* B4 ZnO, Re incorporated on the Zn sublattice: r2SCAN (remark: the spin is unsure; this charge state isn't settled) local moment on the Re atom (charge +2, in its PAW sphere) 1.23 μB
* h-BN, Re incorporated on the B sublattice: r2SCAN+rVV10 (remark: the spin is unsure) local moment on the Re atom (charge -1, in its PAW sphere) 0.78 μB
* ScAl<sub>7</sub>N<sub>8</sub> (Cm), Re incorporated on the Sc sublattice, chemically ordered alloy: r2SCAN (remark: the spin is unsure) local moment on the Re atom (charge +3, in its PAW sphere) 0.73 μB, local moment on the Re atom (charge +2, in its PAW sphere) 1.51 μB, local moment on the Re atom (charge +1, in its PAW sphere) 0.80 μB
* monoclinic ZrO<sub>2</sub>, Re incorporated on the Zr sublattice: r2SCAN (remark: the spin is unsure) local moment on the Re atom (charge +1, in its PAW sphere) 1.61 μB, local moment on the Re atom (charge 0, in its PAW sphere) 2.48 μB, local moment on the Re atom (charge -1, in its PAW sphere) 1.76 μB